Calculated properties

the NH₃* + O* → NH₂* + OH* step on the (110) surface of CoAl with mixed Al/Co termination was studied in RPBE//rev-vdW-DF2 (remark: a lower minimum lies just before the saddle), where its activation barrier with respect to the separately adsorbed reactants equals 1.01 eV.

the bimolecular surface reaction of WCl₅ and BH₂ adsorbates to WCl₄ and BH₂Cl adsorbates on the (110) face of tungsten was studied in rev-vdW-DF2 (remark: this method missed its lab check; only an estimate, as no saddle converged), where its activation barrier with respect to the separately adsorbed reactants equals 0.13 eV.

the ε-TaN(10-11) surface reaction Ta(NH)Br₂(ad) + H(ad) → Ta(NH)Br(ad) + HBr(ad) (N termination) was studied in r2SCAN+rVV10//rev-vdW-DF2 (remark: the same calculation in rev-vdW-DF2 missed its lab check; a much lower path may exist; only an estimate, as no saddle converged), where its activation barrier with respect to the separately adsorbed reactants equals 4.05 eV.

Within r2SCAN+rVV10//rev-vdW-DF2, the elementary step Al(CH₃)₂Cl₂* + RuCl₃* → Ru(CH₃)Cl₃* + Al(CH₃)Cl₂* on Al-terminated RuAl(100) (remark: the same calculation in rev-vdW-DF2 missed its lab check; a bond is so stretched that an adsorbate may be little more than its pieces; the barrier may be far too high, as the path may not begin at the reactant's lowest pose; only an estimate, as no saddle converged) is found to have an activation barrier with respect to the separately adsorbed reactants of 0.96 eV.

the step in which adsorbed H₂O and adsorbed F react to give adsorbed HF and adsorbed OH on Ru(0001) was studied in rev-vdW-DF2 (remark: this method missed its lab check; a lower minimum lies just before the saddle), where its activation barrier with respect to the separately adsorbed reactants equals 0.28 eV.

the step in which adsorbed H₂O and adsorbed Br react to give adsorbed HBr and adsorbed OH on Mo(111) was studied in optB88-vdW//rev-vdW-DF2 (remark: the same calculation in rev-vdW-DF2 missed its lab check; the saddle is mainly another motion than the bond's breaking), where its activation barrier with respect to the separately adsorbed reactants equals 1.46 eV.

Within optB88-vdW//rev-vdW-DF2, the reaction N2H4* + Cl* → NH2NH* + HCl* on Rh(111) (remark: the same calculation in rev-vdW-DF2 missed its lab check) is found to have an activation barrier with respect to the separately adsorbed reactants of 1.42 eV.

the surface reaction Al(CH₃)₂ClF* + TiF₃* → Ti(CH₃)F₃* + Al(CH₃)ClF* on the Al-terminated γ-TiAl(110) surface was studied in r2SCAN+rVV10//rev-vdW-DF2 (remark: the same calculation in rev-vdW-DF2 missed its lab check; the energy of spin polarization is rev-vdW-DF2's; the saddle is only one stage's, and another may be higher; the barrier may be too low, as DFT didn't follow the whole path; DFT didn't follow the whole path; the slab's lower magnetic state isn't used), where its activation barrier with respect to the separately adsorbed reactants equals 0.51 eV.

Within r2SCAN+rVV10//rev-vdW-DF2, the HfCl₄* + H* → HfCl₃* + HCl* step on the (100) surface of HfN with mixed Hf/N termination (remark: the same calculation in rev-vdW-DF2 missed its lab check; the program warned about an electronic state; freeing the products takes more than this barrier; probably too high; only an estimate, as no saddle converged; a reactant or product has no intact minimum) is found to have an activation barrier with respect to the separately adsorbed reactants of 3.18 eV.

Within rev-vdW-DF2, the step in which adsorbed CH₂CHCCH₂ and adsorbed O react to give adsorbed CH₂CCHCH and adsorbed OH on Ir(111) (remark: this method missed its lab check) is found to have an activation barrier with respect to the separately adsorbed reactants of 1.45 eV.

Within r2SCAN+rVV10//rev-vdW-DF2, the hexagonal MoSi₂(10-11) surface reaction H₂O(ad) + I(ad) → HI(ad) + OH(ad) (Si termination) (remark: the same calculation in rev-vdW-DF2 missed its lab check; the surface itself rearranges) is found to have an activation barrier with respect to the separately adsorbed reactants of 0.86 eV.

the reaction Co(Cp)* + H* → Co* + CpH* on Co/Si-terminated CoSi(100) was studied in r2SCAN+rVV10//rev-vdW-DF2 (remark: the same calculation in rev-vdW-DF2 missed its lab check; the energy of spin polarization is rev-vdW-DF2's; may be too high, as its change with spin is borrowed; the saddle is only one stage's, and another may be higher; DFT didn't follow the whole path; the slab's lower magnetic state isn't used), where its activation barrier with respect to the separately adsorbed reactants equals 3.36 eV.

the reaction Cu(iPr-amd)* + O* → Cu* + CH3CH(CH3)NC(CH3)(O)NCH(CH3)CH3* on Cu(111) (iPr-amd: N,N'-diisopropylacetamidinate) was studied in optB88-vdW//rev-vdW-DF2 (remark: the same calculation in rev-vdW-DF2 missed its lab check), where its activation barrier with respect to the separately adsorbed reactants equals 1.66 eV.

Within optB88-vdW//rev-vdW-DF2, the reaction Ta(C₂H₅)I₄* + H* → TaI₄* + C₂H₆* on Al-terminated Al₃Ta(110) (remark: the same calculation in rev-vdW-DF2 missed its lab check) is found to have an activation barrier with respect to the separately adsorbed reactants of 0.72 eV.

the reaction SiI* + H* → HI* + Si* on Ru/Si-terminated CsCl-type RuSi(110) was studied in optB88-vdW//rev-vdW-DF2 (remark: the same calculation in rev-vdW-DF2 missed its lab check), where its activation barrier with respect to the separately adsorbed reactants equals 1.45 eV.

Within rev-vdW-DF2, the reaction Co(EtCp)* + H* → Co* + EtCpH* on Si-terminated CoSi2(111) (EtCpH: 1-ethylcyclopentadiene) (remark: this method missed its lab check; the saddle is only one stage's, and another may be higher; DFT didn't follow the whole path; the saddle is mainly another motion than the bond's breaking) is found to have an activation barrier with respect to the separately adsorbed reactants of 1.91 eV.

Within r2SCAN+rVV10//rev-vdW-DF2, the elementary step HI* + O* → OH* + I* on TaSi₂(10-12) with Si termination (remark: the same calculation in rev-vdW-DF2 missed its lab check; the surface itself rearranges) is found to have an activation barrier with respect to the separately adsorbed reactants of 0.08 eV.

Within rev-vdW-DF2, the reaction of the adsorbed tetramethylethylenediamine complex Ni(tmeda)Cl₂ with adsorbed Al(CH₃)₃ to yield the adsorbates Ni(tmeda)Cl and Al(CH₃)₃Cl on NiAl(110) terminated by aluminum and nickel (tmeda: tetramethylethylenediamine) (remark: this method missed its lab check; close to its periodic image, so may depend on the cell's size; the path may rise further; only an estimate, as no saddle converged; further bonds break past the saddle) is found to have an activation barrier with respect to the separately adsorbed reactants of 0.28 eV.

Within r2SCAN+rVV10//rev-vdW-DF2, the reaction Ni(tmeda)Cl2* + Si* → Ni(tmeda)Cl* + SiCl* on Ni-terminated δ-Ni2Si(100) (axes b < a < c) (tmeda: tetramethylethylenediamine) (remark: the same calculation in rev-vdW-DF2 missed its lab check; the surface itself rearranges) is found to have an activation barrier with respect to the separately adsorbed reactants of 0.61 eV.

the step RhCl(CO)₂(ad) + Al(ad) → Rh(CO)₂(ad) + AlCl(ad) on the Al/Rh termination of RhAl(110) was studied in rev-vdW-DF2 (remark: this method missed its lab check; close to its periodic image, so may depend on the cell's size), where its activation barrier with respect to the separately adsorbed reactants equals 0.31 eV.

the surface reaction Ir(CO)₃(ads) + AlH₃Cl(ads) → IrH(CO)₃(ads) + AlH₂Cl(ads) on Al/Ir-terminated IrAl(110) was studied in r2SCAN+rVV10//rev-vdW-DF2 (remark: the same calculation in rev-vdW-DF2 missed its lab check; a bond is so stretched that an adsorbate may be little more than its pieces), where its activation barrier with respect to the separately adsorbed reactants equals 0.83 eV.

Within rev-vdW-DF2, the reaction Ni(CH2CHCH2)(Cp)* + H* → Ni(CH2CHCH2)* + CpH* on Si-terminated NiSi2(111) (remark: this method missed its lab check; the path may rise further; only an estimate, as no saddle converged) is found to have an activation barrier with respect to the separately adsorbed reactants of 0.90 eV.

the reaction TiI4* + SiH3* → TiI3* + SiH3I* on Si-terminated C49-TiSi2(021) (axes a < c < b) was studied in rev-vdW-DF2 (remark: this method missed its lab check; the surface itself rearranges; further bonds break past the saddle), where its activation barrier with respect to the separately adsorbed reactants equals 1.46 eV.

Within r2SCAN+rVV10//rev-vdW-DF2, the reaction N2H4* + I* → NH2NH* + HI* on N/Ti-terminated TiN(100) (remark: the same calculation in rev-vdW-DF2 missed its lab check; a lower minimum lies just before the saddle; the top lies below the separated reactants or products) is found to have an activation barrier with respect to the separately adsorbed reactants of 1.76 eV.